Simulation summary

formula; symmetry; functional; difference between the direct and fundamental band gaps (HSE06+SOC) [eV]; spin–orbit lowering of the HSE06 gap Eg [eV]
Ag2 As2 Th1; No. 164; HSE06 with spin-orbit coupling; 0.48; 0.12